DFT results

## orthorhombic CsCuHgF6 in Imma
r2SCAN results
atomic volume: 16 Å3/atom

## orthorhombic BaIr2Ga3 in Cmcm
r2SCAN results
elastic constant C44: 67.2 GPa
elastic constant C55: 52.7 GPa
elastic constant C66: 44.6 GPa

## monoclinic NiAu2GaO6 in C2/c
r²SCAN+U results
elastic constant C46: 23.9 GPa

## monoclinic Y6Au2C in P2_1/c
r2SCAN results
electron count per formula unit in the interstitial region: 0.56

## monoclinic Pt2AuS4 in P2/m
r²SCAN shifted to the HSE06 gap results
index of refraction for 589 nm light polarized perpendicular to the bc-plane: 4.72
refractive index along the b axis at 589 nm: 4.50
n (E ∥ c, λ = 589 nm): 4.83

## orthorhombic AgPd2F11 in Ibam
r²SCAN+rVV10 shifted to the HSE06 gap results
n∞: 2.79
optical dielectric constant: 7.76
birefringence Δn at long wavelengths: 1.068
birefringence value (Δn) at λ = 589 nm: 1.659
direct optical absorption onset E_onset at 1 μm⁻¹: 0.99 eV
calculated absorption onset relative to the band gap: 0.01 eV

## C18H17BrO2S in P-1
r²SCAN+rVV10 results
E_above_hull: 193 meV per atom
energy of cohesion: 4.94 eV per atom
ρ: 1.64 g cm⁻³

## hexagonal Au2Ga2Al in P6_3/mmc
r2SCAN results
occupation n_5d per Au atom: 9.5
DOS-weighted average of E − EF over occupied Au 5d states: -5.67 eV
occupation n_4s per Ga atom: 1.2
DOS-weighted average of E − EF over occupied Ga 4s states: -6.49 eV
occupation n_4p per Ga atom: 2.1
DOS-weighted average of E − EF over occupied Ga 4p states: -3.94 eV

## tetragonal La2FeRuSi2 in P-4m2
r2SCAN results
ρλ product along the least favorable axis: 32.1 ×10⁻¹⁶ Ω m²

## AcFeTcO6 in P312
r²SCAN+U results
me* (∥ ab): 3.3 m_e
c-axis electron effective mass: 29 m_e

## monoclinic SbH4PO4F6 in C2/c
r2SCAN results
r2SCAN-calculated gap in the absence of spin-orbit effects: 5.30 eV

## tetragonal Ti2VPtC in P4/mmm
r2SCAN results
remark: metallic, and in good metals electrons carry most of the heat
K/G: 1.87
longitudinal wave velocity: 6.34 km/s
shear wave velocity: 3.55 km/s
Debye sound velocity vD: 3.95 km/s
Debye temperature θD: 492 K
lower limit of lattice thermal conductivity: 1.3 W m-1 K-1

## tetragonal FeNi2Au in I4/mmm
r2SCAN results
m(Fe): 3.25 μ_B
m(Ni): 0.68 μ_B
m(Au): 0.06 μ_B

## trigonal LaScCu2Ga2 in P-3m1
r2SCAN results
Re(ε) at 633 nm: -0.32
Im(ε) at 633 nm: 17

## orthorhombic LaSc2NiRh2Sn3 in Amm2
r2SCAN results
occupation n_5p per Sn atom: 2.9
DOS-weighted average of E − EF over occupied Sn 5p states: -2.99 eV

## ScCoPtAl in F-43m
r2SCAN results
interband ε2 at 3 eV: 12
interband ε2 at 5 eV: 11

## tetragonal La2Rh3AuAs4 in P-4m2
r2SCAN results
EFG tensor eigenvalue Vzz for La: 1.20 ×10²¹ V/m²
ηQ(La): 0.23
magnitude of the La quadrupole coupling constant: 5.98 MHz
maximum lanthanum nuclear quadrupole resonance (NQR) frequency: 1.27 MHz

## NaAgCdS2 in P3m1
r2SCAN results
me* (∥ ab): 0.15 m_e
c-axis electron effective mass: 0.27 m_e

## gamma-Nb5Si3
r2SCAN results
shortest Nb–Si distance: 2.60 angstrom
nearest-neighbour Nb–Nb distance: 2.62 angstrom

## Y2Pd5Si2 in P4/mmm
r2SCAN results
incompressibility: 140 GPa

## tetragonal AcTl2O in P4/nmm
r²SCAN+rVV10 results
C_abs/V of a small sphere in water (400–700 nm): 20 μm²/μm³
C_abs/V of a small sphere in water (700–1350 nm): 4.8 μm²/μm³

## Fe4ZnN in C2/c
r2SCAN results
average atomic basin volume of iron from Bader analysis: 11.3 Å3
average atomic basin volume of zinc from Bader analysis: 13.1 Å3
average atomic basin volume of nitrogen from Bader analysis: 8.6 Å3

## monoclinic Ag6Au5 in C2/m
r2SCAN results
absorptive part ε2 of the interband dielectric function averaged from 800 to 2500 nm: 25

## triclinic ZnCr2VO6 in P1
r²SCAN+U results
elastic constant C45: 6.4 GPa
elastic constant C46: -7.6 GPa
elastic constant C56: 0.3 GPa